DFT results

Ge₇C₃ in Imm2 by hybrid DFT (HSE06) → density of states N(E) averaged over approximately EF ± 0.2 eV 0.040 states/eV per atom
RuRh2Ag in P3m1 by DFT (PBEsol) → density of states N(E) averaged over approximately EF ± 0.2 eV 1.346 states/eV per atom, avg. Fermi velocity vF 3.006 10⁵ m/s, VRH shear modulus G 84.41 GPa, polycrystalline Young's modulus (Hill) 226.2 GPa, C11 403.8 GPa, C12 169.0 GPa
VOs in Pm-3m by DFT-LDA → density of states N(E) averaged over approximately EF ± 0.2 eV 1.299 states/eV per atom, avg. Fermi velocity vF 3.930 10⁵ m/s
CrB-type YSi in Cmcm, -1.6% uniaxial strain along [100] by DFT (r2SCAN) → density of states N(E) averaged over approximately EF ± 0.2 eV 0.494 states/eV per atom, avg. Fermi velocity vF 4.646 10⁵ m/s, energy difference ΔE with respect to the unstrained lattice 2.674 meV atom⁻¹, uniaxial stress (tension positive) -2.399 GPa
CaRuIrAs₂ in I-4m2 by DFT (r2SCAN) → density of states N(E) averaged over approximately EF ± 0.2 eV 0.350 states/eV per atom, unscreened plasma energy averaged over polarisation directions 3.942 eV, intraband plasma energy for polarisation parallel to the basal plane 3.895 eV, unscreened plasma frequency along c 4.034 eV, direction-averaged ρλ 17.98 10⁻¹⁶ Ω m², basal-plane ρλ 19.15 10⁻¹⁶ Ω m²
NbPt₂ in Immm by BEEF-vdW → density of states N(E) averaged over approximately EF ± 0.2 eV 0.597 states/eV per atom, avg. Fermi velocity vF 5.801 10⁵ m/s
TiV₄W in F-43m, +2% biaxial strain in the (001) plane by DFT-LDA → density of states N(E) averaged over approximately EF ± 0.2 eV 1.398 states/eV per atom, energy difference ΔE with respect to the unstrained lattice 7.623 meV atom⁻¹, direction-averaged in-plane stress σip (positive for tension) 4.545 GPa
AuCd5 in P-62m by DFT-LDA → density of states N(E) averaged over approximately EF ± 0.2 eV 0.192 states/eV per atom
RuAgGaAl in F-43m by DFT-LDA → density of states N(E) averaged over approximately EF ± 0.2 eV 0.476 states/eV per atom, avg. Fermi velocity vF 6.313 10⁵ m/s
LaCu₂Ag₃ in P6/mmm by OFR2 → density of states N(E) averaged over approximately EF ± 0.2 eV 0.671 states/eV per atom
NbVW2 in Fm-3m by OFR2 → density of states N(E) averaged over approximately EF ± 0.2 eV 0.756 states/eV per atom, avg. Fermi velocity vF 6.021 10⁵ m/s
AgF in I4/mmm, on the lattice of HgF by rVV10 → density of states N(E) averaged over approximately EF ± 0.2 eV 0.825 states/eV per atom, avg. Fermi velocity vF 1.182 10⁵ m/s
PtSiGe in Pmn2₁ by DFT-LDA → density of states N(E) averaged over approximately EF ± 0.2 eV 0.363 states/eV per atom
ZnSn₂ in C2/m by DFT (PBEsol) → density of states N(E) averaged over approximately EF ± 0.2 eV 0.474 states/eV per atom, avg. Fermi velocity vF 11.39 10⁵ m/s, unscreened plasma energy averaged over polarisation directions 10.05 eV, direction-averaged ρλ 6.988 10⁻¹⁶ Ω m²
YV₂Al₄ in I4/mmm, on the lattice of YNb2Al4 by DFT (r2SCAN) → density of states N(E) averaged over approximately EF ± 0.2 eV 0.575 states/eV per atom
TiTaRuAl₃ in Amm2 by hybrid DFT (HSE06) → density of states N(E) averaged over approximately EF ± 0.2 eV 0.462 states/eV per atom
MgPd5 in Cmmm, +2.4% biaxial strain in the (001) plane by DFT-LDA → density of states N(E) averaged over approximately EF ± 0.2 eV 1.023 states/eV per atom, energy difference ΔE with respect to the unstrained lattice 7.538 meV atom⁻¹, direction-averaged in-plane stress σip (positive for tension) 3.188 GPa
Cr₂Co in Fd-3m, -1% biaxial strain in the (111) plane by mBEEF (remark: doubtful: the average over energy may be far from the value at the Fermi level itself, and can even change the other way) → density of states N(E) averaged over approximately EF ± 0.2 eV 0.857 states/eV per atom
BaPd₂Sn₂ in C2/m, +0.8% uniaxial strain along [100] by optB88-vdW → density of states N(E) averaged over approximately EF ± 0.2 eV 0.544 states/eV per atom
Hf₂Zr₂N₃ in I4/mmm by optPBE-vdW → density of states N(E) averaged over approximately EF ± 0.2 eV 0.478 states/eV per atom
V₄InSiC₂ in P-6m2 by DFT-LDA → density of states N(E) averaged over approximately EF ± 0.2 eV 0.621 states/eV per atom
SnCuGe in F-43m by DFT-LDA (remark: doubtful) → density of states N(E) averaged over approximately EF ± 0.2 eV 0.499 states/eV per atom, avg. Fermi velocity vF 9.885 10⁵ m/s
C15 NbCr₂ in Fd-3m, +2.4% uniaxial strain along [110], other dimensions held by WC → density of states N(E) averaged over approximately EF ± 0.2 eV 1.185 states/eV per atom
Ag₆Ga in C2/m by hybrid DFT (HSE06) → density of states N(E) averaged over approximately EF ± 0.2 eV 0.231 states/eV per atom